First-principles data

Formula & Symmetry & System & Theory & Remark & Result \\
\hline
Ca3Cu3Zn8 & C2/m & neutral Cu vacancy (4-fold site), 28-atom cell, from the pure elements & optB88-vdW & doubtful: it includes the strain energy of another functional's geometry & E$_{form}$ 0.8 eV \\
intermetallic SrLa$_2$ & P$\bar{3}$m1 & (10$\bar{1}$0) facet, 13.1 Å slab & HSE12s & - & work function 2.7 eV \\
intermetallic Sc$_4$FeRh$_3$ & I4/mmm & (100) facet, 6.7 Å slab & DFT (PBEsol) & - & mean NN distance 2.668 Å; height difference between the highest and lowest nuclei in the film 4.582 Å; min. internuclear distance 2.588 Å \\
In$_5$GaSb$_6$ (indium gallium antimonide) & P2 & neutral missing In atom (v$_{\mathrm{In}}$) (site 1 of 3), pure-element reservoirs, 24-atom supercell & DFT (r2SCAN) & - & E$_{form}$ 2.8 eV \\
ZrNi2Si & P63/mmc & (10-10) surface, 10.2 Å film & r²SCAN+rVV10 & - & calculated band-gap energy 0.0 eV \\
intermetallic RuNiCu$_2$Al$_4$ & Amm2 & - & DFT (r2SCAN) & - & D(E) averaged from about 0.4 eV below to about 0.4 eV above E$_F$ 0.296 states/eV per atom \\
Cu$_3$SbS$_4$ & Pmn2$_1$ & Cu-site Sc (Sc$_{\mathrm{Cu}}$) (site 2 of 2), substitution level 1/12 & DFT (PBEsol) & - & ΔE$_{sub}$ -2.9 eV \\
LiScAs$_2$O$_7$ & C2 & O-site N (N$_{\mathrm{O}}$) (site 1 of 4), substitution level 1/21 & vdW-DF-C09 & - & total spin moment m$_s$ of the cell 1 μ_B; maximum spin magnetic moment on a single atom 0.778 μ_B \\
PbO2 & Pnma & (001) surface, 11.3 Å film & DFT-LDA & doubtful: it includes the strain energy of another functional's geometry & E$_{surf}$ 1.7 J/m^2 \\
CaY$_6$Se$_8$ (calcium yttrium selenide) & Fm$\bar{3}$m & neutral missing Ca atom (v$_{\mathrm{Ca}}$), 60 atoms/cell & DFT (PBEsol) & doubtful & D(E) averaged from about 0.4 eV below to about 0.4 eV above E$_F$ 0.387 states/eV per atom \\
In2Ga2Al3N7 & Cm & - & hybrid DFT (HSE06) & - & cell length a 23.17 Å; length of lattice vector b 3.228 Å; lattice parameter c 4.579 Å \\
Ta$_2$CrB$_6$ (tantalum chromium boride) & P6/mmm & B-site P (P$_{\mathrm{B}}$) (site 1 of 2), substitution level 1/24 & DFT (r2SCAN) & - & ΔE$_{sub}$ 4.6 eV \\
intermetallic CoCu$_2$Al$_2$ & I4mm & (110) facet, 4.2 Å slab & hybrid DFT (HSE06) & - & work function 4.6 eV \\
MgHg$_2$Te$_3$ (magnesium mercury telluride) & Cc & (010) facet, 6.9 Å slab & hybrid DFT (HSE06) & - & E$_{surf}$ 0.2 J/m^2 \\
CdHgZn$_2$S$_4$ (cadmium mercury zinc sulfide) & Pm & - & hybrid DFT (HSE06) & - & calculated largest E$_g$ near the Fermi energy 1.834 eV; calculated occupied-unoccupied gap 1.834 eV \\
HfSe$_3$ (hafnium selenide) & P2$_1$/m & Hf-site Lu (Lu$_{\mathrm{Hf}}$), substitution level 1/8 & r²SCAN+D3(BJ) & doubtful & relative change in volume per atom 0.903 % \\
intermetallic MoRh$_5$Ga$_4$ & P4/mmm & (101) facet, 11.3 Å slab & DFT (r2SCAN) & - & E$_{surf}$ 2.2 J/m^2 \\
Zr2Fe3Ge & P63/mmc & - & MS-B86bl & - & D(E) averaged from about 0.4 eV below to about 0.4 eV above E$_F$ 0.530 states/eV per atom; spin polarization P close to the Fermi level -7.82 %; maximum spin magnetic moment on a single atom 1.943 μ_B \\
B1 PuTe & - & Pu-site Y (Y$_{\mathrm{Pu}}$), substitution level 1/16 & DFT (r2SCAN) & - & ΔE$_{sub}$ 0.4 eV \\
CdSn$_3$Te$_4$ (cadmium tin telluride) & P4/mmm & Sn-site Cu (Cu$_{\mathrm{Sn}}$) (site 1 of 2), substitution level 1/12 & BEEF-vdW & - & D(E) averaged from about 0.4 eV below to about 0.4 eV above E$_F$ 0.291 states/eV per atom \\
intermetallic W$_2$Mo$_8$Cr & C2/m & (100) facet, 15.3 Å slab & DFT (PBEsol) & - & E$_{surf}$ 3.8 J/m^2 \\
CuGe (copper germanide) & P6$_3$/mmc & - & HSEsol+SOC & - & D(E) averaged from about 0.2 eV below to about 0.2 eV above E$_F$ 0.289 states/eV per atom; mean magnitude of the group velocity on the Fermi surface 12.77 10⁵ m/s \\
CdZn2Se3 & Cc & - & DFT (r2SCAN) & - & average volume per atom 25 Å³ per atom \\
Li6Be3Si2Ge & Imm2 & - & OFR2 & - & average volume per atom 12 Å³ per atom \\